Compound, Symmetry, Case, Method, Remark, Result
W adatom on Si-terminated W5Si3-type W5Si3(100), -, "bulk-terminated, minimum-surface-energy termination", RPBE, not checked against measurements; may include the magnetism of the slab's underside; uses lower magnetic states in which it wasn't relaxed, "effective formation energy (against the bulk, stoichiometric crystal at 300 °C) 0.61 eV"
surface Si vacancy on Si-terminated RhSi(110) (B20 structure), -, "bulk-terminated, minimum-surface-energy termination", DFT (PBEsol), not checked against measurements, "effective formation energy (against the bulk, stoichiometric crystal at 300 °C) 0.67 eV"
Al adatom on the Al-terminated (111) surface of CsCl-type OsAl, -, "bulk-terminated, minimum-surface-energy termination", DFT (PBEsol), not checked against measurements; this ideal face wouldn't be stable in equilibrium, "effective formation energy (against the bulk, stoichiometric crystal at 300 °C) -0.91 eV"
the Si vacancy on Si-terminated fluorite NiSi2(311), -, "ideal cut, lowest-energy termination", DFT (PBEsol), not checked against measurements; which defect holds an off-stoichiometry is unsure; a lower form of the defect may exist; this ideal face wouldn't be stable in equilibrium, "effective formation energy (against the bulk, stoichiometric crystal at 300 °C) 0.03 eV"
Pd2Si, P-62m, Pd vacancy, RPBE, "the same calculation in r2SCAN missed its lab check on diffusion in compounds; the crystal distorts easily, so it may depend on the cell", effective formation energy (stoichiometric crystal at 300 °C) 0.82 eV
TiSi, Pnma, Si_i, DFT (PBEsol), not checked against measurements, effective formation energy (stoichiometric crystal at 300 °C) 4.16 eV
NbAl3, I4/mmm, "V_Al-V_Nb divacancy, Al3Ti-type structure", r2SCAN meta-GGA, this method missed its lab check on diffusion in compounds; uses lower magnetic states in which it wasn't relaxed, effective formation energy (stoichiometric crystal at 300 °C) 3.63 eV
"surface V_Si on LaSi2(112) (ThSi2 prototype, Si termination)", -, "bulk-terminated, minimum-surface-energy termination", r2SCAN meta-GGA, not checked against measurements; this ideal face wouldn't be stable in equilibrium, "effective formation energy (against the bulk, stoichiometric crystal at 300 °C) 0.96 eV"